{"formula": "zinc-blende indium monophosphide", "sg": "F-43m, cubic", "case": "zinc-cadmium pair (Zn_{In}–Cd_{In})", "xc": "r2SCAN", "lowest energy found relative to the nearest pair (charge -2, 5.91 Å apart) [eV]": -0.08}
{"formula": "Si2N2O", "sg": "Cmc21", "case": "C on N's site next to N on O's site", "xc": "r2SCAN", "lowest energy found relative to the nearest pair (charge -2, 3.89 Å apart) [eV]": -0.11}